Computed values

Crystal, Symmetry, Method, Result
trigonal SrAl₂Ge₂O₈, "P3̄, trigonal", rigid-ion Morse (force field), VRH shear modulus G 37.03 GPa; aggregate Young's modulus Y (VRH) 96.17 GPa; single-crystal elastic constant C11 148.5 GPa; single-crystal elastic constant C12 70.12 GPa; single-crystal elastic constant C13 41.29 GPa; single-crystal elastic constant C33 123.6 GPa
tetragonal ordered Sr₀.₅Ca₁.₅CuSb, "P4̄m2, tetragonal", SevenNet-l3i5+D3(BJ) (machine-learned potential), "VRH shear modulus G 13.84 GPa; aggregate Young's modulus Y (VRH) 37.84 GPa; highest Gamma-point phonon wavenumber of the calculated cell 194.9 1/cm; alloy formation enthalpy from the Fm3̄m parent compounds Sr₂CuSb and Ca₂CuSb 8.932 meV atom⁻¹; ν_VRH 0.367; speed of sound (longitudinal, polycrystalline) 3.745 km s⁻¹"
monoclinic NbV₂Cr₂₁, "C2/m, monoclinic", MACE-MPA-0 (machine-learned potential), "VRH shear modulus G 108.5 GPa; aggregate Young's modulus Y (VRH) 280.9 GPa; highest Gamma-point phonon wavenumber of the calculated cell 344.1 1/cm; alloy formation enthalpy from the P4/mmm parent compounds VCr₇ and NbCr₇ 1.959 meV atom⁻¹; ν_VRH 0.294; speed of sound (longitudinal, polycrystalline) 7.154 km s⁻¹"
monoclinic Al₂Ga₃N₃As₂, "C2, monoclinic", PET-OMat-S+D3(BJ) (machine-learned potential), VRH shear modulus G 70.16 GPa; aggregate Young's modulus Y (VRH) 176.2 GPa; highest Gamma-point phonon wavenumber of the calculated cell 619.1 1/cm; alloy formation enthalpy from the C2 parent compounds Al₅N₃As₂ and Ga₅N₃As₂ -39.51 meV atom⁻¹; ν_VRH 0.256; empirically predicted hardness H_V 10.59 GPa
orthorhombic ordered CaNbSn₀.₅Ge₀.₅, "Cmcm, orthorhombic", PET-MAD-S 1.6 (machine-learned potential), "VRH shear modulus G 38.09 GPa; aggregate Young's modulus Y (VRH) 95.81 GPa; highest Gamma-point phonon wavenumber of the calculated cell 244.9 1/cm; alloy formation enthalpy from the I4/mmm parent compounds CaNbGe and CaNbSn 22.52 meV atom⁻¹; ν_VRH 0.258; speed of sound (longitudinal, polycrystalline) 4.665 km s⁻¹"
orthorhombic AgPSe, "Pnma, orthorhombic", PET-OMat-S (machine-learned potential), "VRH shear modulus G 12.90 GPa; aggregate Young's modulus Y (VRH) 35.36 GPa; highest Gamma-point phonon wavenumber of the calculated cell 398.9 1/cm; ν_VRH 0.370; speed of sound (longitudinal, polycrystalline) 3.487 km s⁻¹; shear sound speed (polycrystalline) 1.583 km s⁻¹"
chalcopyrite CuBS₂, -, r²SCAN, VRH shear modulus G 69.19 GPa; aggregate Young's modulus Y (VRH) 174.7 GPa; single-crystal elastic constant C11 187.7 GPa; single-crystal elastic constant C12 87.78 GPa; single-crystal elastic constant C13 93.22 GPa; single-crystal elastic constant C33 179.1 GPa
tetragonal GdCu₂Ge₂, "I4/mmm, tetragonal", PET-OMat-S (machine-learned potential), VRH shear modulus G 51.65 GPa; aggregate Young's modulus Y (VRH) 131.4 GPa; single-crystal elastic constant C11 168.6 GPa; single-crystal elastic constant C12 40.77 GPa; single-crystal elastic constant C13 72.51 GPa; single-crystal elastic constant C33 156.8 GPa
trigonal ordered Ga₀.₅Al₀.₅BN₂, "P3m1, trigonal", GGA-PBEsol, VRH shear modulus G 141.3 GPa; aggregate Young's modulus Y (VRH) 357.1 GPa; single-crystal elastic constant C11 427.6 GPa; single-crystal elastic constant C12 170.9 GPa
Fe7PtNi6, P4/mmm, EAM (force field), VRH shear modulus G 48.14 GPa; aggregate Young's modulus Y (VRH) 129.8 GPa; single-crystal elastic constant C11 246.1 GPa; single-crystal elastic constant C12 58.59 GPa; single-crystal elastic constant C13 133.3 GPa; single-crystal elastic constant C33 146.4 GPa
orthorhombic Ta₂NbW₉, "Immm, orthorhombic", PET-MAD-S 1.6 (machine-learned potential), "VRH shear modulus G 105.4 GPa; aggregate Young's modulus Y (VRH) 270.6 GPa; highest Gamma-point phonon wavenumber of the calculated cell 221.4 1/cm; ν_VRH 0.283; speed of sound (longitudinal, polycrystalline) 4.426 km s⁻¹; shear sound speed (polycrystalline) 2.433 km s⁻¹"
monoclinic Ge₃As₂P, "C2/m, monoclinic", MACE-MPA-0+D3(BJ) (machine-learned potential), VRH shear modulus G 28.64 GPa; aggregate Young's modulus Y (VRH) 72.38 GPa; ν_VRH 0.264
tetragonal NbRuPt₂, "P4/mmm, tetragonal", MACE-MPA-0 (machine-learned potential), VRH shear modulus G 141.9 GPa; aggregate Young's modulus Y (VRH) 367.5 GPa; single-crystal elastic constant C11 458.5 GPa; single-crystal elastic constant C12 235.7 GPa; single-crystal elastic constant C13 213.8 GPa; single-crystal elastic constant C33 442.8 GPa
Ba2NbSnO6, Fm-3m, SevenNet-0 (machine-learned potential), "VRH shear modulus G 65.43 GPa; aggregate Young's modulus Y (VRH) 149.8 GPa; highest Gamma-point phonon wavenumber of the calculated cell 408.1 1/cm; ν_VRH 0.145; speed of sound (longitudinal, polycrystalline) 4.941 km s⁻¹; shear sound speed (polycrystalline) 3.184 km s⁻¹"
monoclinic LaY₃Ni₄O₁₀, "Pm, monoclinic", PET-MAD-S 1.6 (machine-learned potential), "VRH shear modulus G 62.31 GPa; aggregate Young's modulus Y (VRH) 164.7 GPa; highest Gamma-point phonon wavenumber of the calculated cell 626.6 1/cm; alloy formation enthalpy from the P42/m parent compounds La₂Ni₂O₅ and Y₂Ni₂O₅ 10.03 meV atom⁻¹; ν_VRH 0.322; speed of sound (longitudinal, polycrystalline) 6.171 km s⁻¹"
orthorhombic Ti₃Rh, "Cmcm, orthorhombic", PET-OMAD-S (machine-learned potential), "VRH shear modulus G 50.93 GPa; aggregate Young's modulus Y (VRH) 136.2 GPa; ν_VRH 0.338; speed of sound (longitudinal, polycrystalline) 5.542 km s⁻¹; shear sound speed (polycrystalline) 2.745 km s⁻¹; Debye temperature (elastic) 370.8 K"
CoPtPdNi, I-4m2, PET-OMat-S (machine-learned potential), VRH shear modulus G 86.56 GPa; aggregate Young's modulus Y (VRH) 222.7 GPa; single-crystal elastic constant C11 253.9 GPa; single-crystal elastic constant C12 131.6 GPa; single-crystal elastic constant C13 137.7 GPa; single-crystal elastic constant C33 239.3 GPa
rhombohedral ordered Cd₀.₂Hg₀.₄Zn₀.₄Te, "R3m, rhombohedral", GGA-PBEsol, VRH shear modulus G 16.63 GPa; aggregate Young's modulus Y (VRH) 44.33 GPa; single-crystal elastic constant C11 68.66 GPa; single-crystal elastic constant C12 32.08 GPa; single-crystal elastic constant C13 29.42 GPa; single-crystal elastic constant C33 78.33 GPa
LaYO3, C2/m, PET-MAD-S 1.6 (machine-learned potential), "VRH shear modulus G 34.81 GPa; aggregate Young's modulus Y (VRH) 95.31 GPa; alloy formation enthalpy from the P3̄m1 parent compounds La₂O₃ and Y₂O₃ 32.27 meV atom⁻¹; ν_VRH 0.369; speed of sound (longitudinal, polycrystalline) 5.243 km s⁻¹; shear sound speed (polycrystalline) 2.388 km s⁻¹"
triclinic AgAlSiTe₃Se, "P1, triclinic", MACE-MPA-0 (machine-learned potential), "VRH shear modulus G 15.39 GPa; aggregate Young's modulus Y (VRH) 39.30 GPa; highest Gamma-point phonon wavenumber of the calculated cell 351.7 1/cm; alloy formation enthalpy from the I4̄ parent compounds AgAlSiTe₄ and AgAlSiSe₄ 6.701 meV atom⁻¹; ν_VRH 0.277; speed of sound (longitudinal, polycrystalline) 3.193 km s⁻¹"
triclinic ordered Zn₀.₅Hg₀.₅GePAs, "P1, triclinic", GGA-PBEsol, "VRH shear modulus G 38.39 GPa; aggregate Young's modulus Y (VRH) 97.72 GPa; highest Gamma-point phonon wavenumber of the calculated cell 370.6 1/cm; alloy formation enthalpy from the Cc parent compounds ZnGePAs and HgGePAs 7.074 meV atom⁻¹; ν_VRH 0.273; speed of sound (longitudinal, polycrystalline) 4.606 km s⁻¹"
hexagonal LuSeH, "P6̄m2, hexagonal", PET-OMAD-S (machine-learned potential), VRH shear modulus G 49.17 GPa; aggregate Young's modulus Y (VRH) 125.1 GPa; single-crystal elastic constant C11 147.0 GPa; single-crystal elastic constant C12 58.34 GPa; single-crystal elastic constant C13 61.65 GPa; single-crystal elastic constant C33 167.4 GPa
orthorhombic Pb₄SnSe₅, "Immm, orthorhombic", PET-OMat-S (machine-learned potential), "VRH shear modulus G 22.51 GPa; aggregate Young's modulus Y (VRH) 57.55 GPa; ν_VRH 0.278; speed of sound (longitudinal, polycrystalline) 3.118 km s⁻¹; shear sound speed (polycrystalline) 1.729 km s⁻¹; Debye temperature (elastic) 185.4 K"
tetragonal MgScNO, "P4/mmm, tetragonal", SevenNet-l3i5 (machine-learned potential), VRH shear modulus G 114.2 GPa; aggregate Young's modulus Y (VRH) 278.8 GPa; single-crystal elastic constant C11 321.1 GPa; single-crystal elastic constant C12 88.32 GPa; single-crystal elastic constant C13 90.02 GPa; single-crystal elastic constant C33 318.2 GPa